First-principles data

According to MACE-MPA-0 (machine-learned potential), Ba<sub>2</sub>Zr<sub>3</sub>O<sub>8</sub> (space group C2/m) has an atomic volume of 17 Å³/atom.